Computed values

Formula, Symmetry, Case, Method, Remark, Result
Zr2Ta2WC5, C2/m, "O substituting for C (next to 3 Ta and 3 Zr), 1 in 15", r²SCAN, -, DOS within ~0.4 eV of EF 0.263 states/eV per atom
Y2SiSe, R-3m, "(11-20) surface, 6.1 Å film", LDA, doubtful: it includes the strain energy of another functional's geometry, E_surf 1.58 J/m²
Pb4SnS2Se3, "Cm, No. 8", "(010)-oriented surface, 4.2 Å thick layer", TM, -, VBM depth below vacuum 4.62 eV
Au2GeBi2, "P-1, No. 2", "(010)-oriented surface, 12.0 Å thick layer", r²SCAN, -, computed band gap 0.00 eV
Hf2Zr2VN5, "R-3m, No. 166", "S-for-N substitution (next to 3 Hf and 3 Zr), 1 in every 20 substituted", PBEsol, "doubtful: the cells may differ in a second way, such as a distortion that only some of them made, so their differences needn't come from the stated change", DOS within ~0.4 eV of EF 0.409 states/eV per atom
GaAl3PAs3, "Pmm2, No. 25", "neutral As vacancy (next to 4 Al), 32-atom supercell, referenced to the pure elements", PBEsol+D3(BJ), doubtful: it includes the strain energy of another functional's geometry, formation energy E_f 4.17 eV
LaAlPbGe, "P3m1, No. 156", -, PBEsol, -, volume per atom 26.0 Å3/atom
SnSi2, "P2/m, No. 10", "N-for-Si substitution (site 2 of 4), 1 in every 16 substituted", LDA, "doubtful: the moment doesn't fit the electron count, so bands are partly filled on this k-mesh", net spin magnetisation per cell 0.624 Bohr magnetons; maximum atom-resolved spin moment 0.261 Bohr magnetons
In2Te5(I), Cc, "Si substituting for In (site 2 of 2), 25% Si", vdW-DF2, -, computed HOMO-LUMO gap 0.000 eV
SrCaPd2O6, "Amm2, No. 38", -, r²SCAN, -, volume per atom 11.8 Å3/atom
La2Pd4Pt2Ga, "C2/m, No. 12", -, rMS-RPBEl, doubtful: it includes the strain energy of another functional's geometry, formation energy referenced to the C2/m phases of La2Pt6Ga and La2Pd6Ga -12.65 meV atom⁻¹
CuGe2As3, "Imm2, No. 44", "(100)-oriented surface, 4.0 Å thick layer", LDA, -, conduction band minimum below the vacuum level 4.36 eV